Computed values

GFN1-xTB (tight binding) run on ordered Zr0.25Ti0.75O2 [C222, orthorhombic], ε_[001] = +3%, uniaxial (remark: doubtful) finished: mean electron mass = 1.31 electron masses